amorphous InGaZnO4 quenched at 3 K/ps, O atom (bonded to 2 Ga and 1 Zn; 3.20 Å from the defect) at an O vacancy (charge 0; the missing O was bonded to 1 Ga and 2 Zn; nearest metals Ga at 1.4 Å, Zn at 1.8 Å, Zn at 1.9 Å, Ga at 2.9 Å and Ga at 3.0 Å) by r²SCAN (remark: not checked against measurements; a learned potential made the glass; with the core hole its sign may differ) => initial-state contribution to the O 1s binding energy shift from the average over O atoms in the defect-free film 0.06 eV, O 1s BE shift (initial state only, same atom, defective minus pristine) -0.32 eV